compound; functional; remark; specific resistance [fΩ m²]; mean electron reflection probability [%]; Landauer conductance per area [×10¹⁵ S/m²]
Σ93 (825)[11-2] symmetric tilt grain boundary in fcc Ir; PBEsol + Landauer transport; the same calculation in r2SCAN missed its lab check; 0.633; 56.3; 0.8890